Calculated properties

- α-quartz SiO2 [P3221], Na on Si's site: HSE (remark: a charge may not be stable; the host's gap may be too narrow) (+/0) defect level above the top of the valence band 2.91 eV, (+/0) defect level below the bottom of the conduction band 4.91 eV, (0/-) defect level above the top of the valence band 2.94 eV, (0/-) defect level below the bottom of the conduction band 4.88 eV
- hafnium(IV) silicate (HfSiO₄) [I4₁/amd], substitutional N on the O site (N_O), total spin moment of 1 μB in the +4 charge state and 2 μB in the +3 charge state: HSE (remark: it has rearranged away from the named sites; the same atoms are lower as another defect; one charge is never the lowest (negative U); the spin is unsure; such values missed their lab check) ΔE_rel at q = +3, initial geometry q = +4 0.52 eV
- amorphous InGaZnO_x (In/Ga/Zn molar ratio 3/1/2), Zn atom (neighbours O at 1.97, 2.00, 2.04, 2.11 and 2.13 Å; nearest metal In at 3.10 Å; 2.47 Å from the defect) at interstitial H (charge +1; as a hydroxyl; nearest metals Zn at 2.3 Å, Zn at 2.5 Å, Zn at 2.8 Å, Ga at 3.1 Å and Zn at 3.1 Å): HSE06 ΔSCF on r²SCAN geometries (remark: not checked against measurements; a learned potential made the glass; without the cell's charged background, about 0.2 eV higher per unit of positive charge) ΔBE(Zn 2p) relative to the Zn mean in the defect-free film -0.20 eV
- β-Si3N4(0001) with 6.0 NH2 and 6.0 NH per nm², band of the antisymmetric N-H stretch of weakly hydrogen-bonded NH2 bonded to Si (7 modes per cell) at the reacting site before the step N-H* + HfI4 → N-HfI3* + HI, 1.5 nm² cell: rev-vdW-DF2 (remark: not checked against measurements) per-cell infrared absorption intensity for light polarized normal to the surface 25 km/mol
- reaction Hf(N(CH3)2)3(Cp)* + H* → Hf(N(CH3)2)3* + CpH* on Hf/N-terminated HfN(100): r²SCAN+rVV10//rev-vdW-DF2 (remark: the same calculation in rev-vdW-DF2 missed its lab check; the path may rise further; only an estimate, as no saddle converged) activation barrier with respect to the separately adsorbed reactants 2.76 eV
- indium monophosphide (InP) [F4̄3m], Cu_In at the In core of the Lomer edge dislocation, Burgers vector 1/2⟨110⟩, line along ⟨110⟩, glide plane (001), core structure: 5/7 ring, one defect per 16.7 Å of line: HSE06 on r²SCAN geometries (remark: the same calculation in r2SCAN missed its lab check in Si; may be much too strong, as the cell's other dislocations add to the shear; includes the potential of a charged line, which depends on the cell; the crystal between the cell's cores is strongly sheared) dislocation binding energy for a Fermi level 0.59 eV above the valence band maximum, positive if attractive 1.39 eV, dislocation binding energy for a Fermi level 0.91 eV above the valence band maximum, positive if attractive 0.65 eV
- α-Al2O3 [R-3c], Ga on Al's site next to La on Al's site, charge -1, spin 1/2, about C1 symmetry, nucleus: O with 3 Al at 1.84 to 1.97 Å, 2.28 Å from the atom with the most spin: r²SCAN on HSE06 geometries (remark: this charge is never the stable one) e²qQ/h for ¹⁷O 2.77 MHz, net spin within the atom's Voronoi cell 0.035 electrons
- amorphous In-Ga-Zn oxide (In:Ga:Zn = 2:1:3), O atom (neighbours Ga at 1.82 Å (which has 4 O), Zn at 1.90 Å (4 O), In at 2.21 Å (6 O), In at 2.63 Å (6 O)), defect-free, quenched sample 3: r²SCAN (remark: not checked against measurements; a learned potential made the glass) initial-state oxygen 1s core-electron binding energy minus its mean value in the film without defects 0.24 eV
- uncovered (111) face of iridium, band of the C-H stretch of CH3 bonded to N (the 3rd highest in wavenumber of 3 such; one mode per cell) at the reacting site before the step NMe2* + H* → HNMe2 (earlier: HNMe2 dissociates at a bond to H), simulation cell of 1.0 nm²: rev-vdW-DF2 average length of the stretching bonds 1.114 angstrom
- indium mononitride (InN), substitutional Br on the N site (Br_N): DD-RSH-CAM nearest-neighbour Br–In distance, charge state +2 2.64 angstrom, off-center distance of the Br dopant, charge state +2 0.13 angstrom
- TaN [P-62m], ε-phase structure, in tension along [0001], other stresses relaxed: r²SCAN ε_trans (⊥ load, ⊥ [21̄1̄0]) at ε_axial = +15% -2.9 %, ε_trans (⊥ load, ⊥ [21̄1̄0]) at ε_axial = +17.5% -3.2 %
- the reaction NH3* + O* → NH2* + OH* on Al/Cu-terminated η2-CuAl(001) (axes b < c < a): r²SCAN+rVV10//rev-vdW-DF2 (remark: not checked against measurements) ΔE_rxn (species adsorbed separately) -0.28 eV
- gallium monophosphide (GaP), P antisite on the Ga site (P_Ga), charge +1, spin 1/2, about C3v symmetry, nucleus: Ga with 4 P at 2.34 to 2.36 Å, 2.34 Å from the atom with the most spin, mean of 3 alike: HSE (remark: the isotropic part lacks core polarization) gallium-69 contact hyperfine constant -33.1 MHz, Ga-69 dipolar hyperfine constant A_dip (A∥ = A_iso + 2A_dip) 1.64 MHz
- scission of the B–O bond in the borosilicate glass model cluster BF₂-OSi(OH)₃ by aqueous H₂PO₄⁻, 3 extra explicit H2O, [etchant] = 1 M, associative pathway: LC-ωPBE-D3(BJ)/SMD//B3LYP-D4 (remark: this method missed its lab check; rough, as its top isn't a saddle) Gibbs free energy of activation ΔG‡ at 25 °C for the greatest climb from the reactants or any previously reached minimum 77.9 kJ/mol, per-bond log10 TST rate (rate in s⁻¹) for 1 M etchant at T = 25 °C -0.9
- otherwise H-terminated Si(001)-2×1, band of the Si-Cl stretch of Cl bonded to Si (mixed with the motion of the slab's own bonds; rock of SiH3 bonded to Si; one mode per cell) at the reacting site after the step SiH3Cl(g) → SiH3* + Cl* (at the two atoms of one dimer (bare Si and bare Si)), simulation cell of 2.4 nm²: r²SCAN+rVV10 (remark: the product may have lower forms) average length of the stretching bonds 2.087 angstrom, Cartesian harmonic force constant k coupling the two atoms along their bond 12.9 eV/Å², band composition (share of the assigned motion) 56 %
- amorphous InGaZnO_x (In/Ga/Zn molar ratio 2/3/1), Ga atom (bonded to 4 O; 2.47 Å from the defect) at an O vacancy holding two H (charge +2; as one H on metal and a hydroxyl; the missing O was bonded to 1 In and 2 Ga; nearest metals Ga at 1.8 Å, In at 2.2 Å, Ga at 2.5 Å, Ga at 3.4 Å and Ga at 3.8 Å): LAK on r²SCAN geometries (remark: such values missed their lab check; a learned potential made the glass) ⁷¹Ga QCC (C_Q) 24.4 MHz